Computed values

crystal & case & method & remark & result \\
\hline
amorphous InGaZnO4 (cooled at 3 K/ps) & In atom (neighbours O at 2.11, 2.14, 2.14, 2.20 and 2.22 Å; nearest metal Zn at 2.99 Å; 5.42 Å from the defect) at an O vacancy (charge +1; the missing O was bonded to 1 In, 1 Ga and 2 Zn; nearest metals Zn at 1.9 Å, Ga at 2.0 Å, In at 2.5 Å, Zn at 2.9 Å and Ga at 3.7 Å) & r²SCAN & not checked against measurements; a learned potential made the glass; this method's Ga and In couplings were 30 to 70% too small in two measured radicals; the isotropic part lacks core polarization; this form is never the stable one in HSE06 & isotropic hyperfine parameter a for In-115 101 MHz; ¹¹⁵In HFCC (smallest-magnitude principal component) 99.0 MHz; ¹¹⁵In hyperfine interaction along the principal axis of second-strongest coupling 99.0 MHz; ¹¹⁵In hyperfine interaction along the principal axis of strongest coupling 105 MHz \\
OH-terminated α-cristobalite SiO2(101), 4.9 single SiOH/nm² & reaction O-VOCl2* + H2O → O-VOCl(OH)* + HCl (co-reactant's ligand exchange; following O-H* + VOCl3 → O-VOCl2* + HCl; the grafted V is bonded to one O of the surface), 1.63 nm² cell & HSE06-D3(BJ)//r2SCAN+rVV10 & r2SCAN+rVV10 missed its lab check on barriers & transition-state energy relative to the adsorbed state 0.76 eV; transition-state energy relative to the separated reactants 0.08 eV; energy barrier of the reverse surface reaction, from adsorbed products 0.38 eV; overall reaction barrier, maximum energy rise from any state to a subsequent state, including product desorption 0.88 eV \\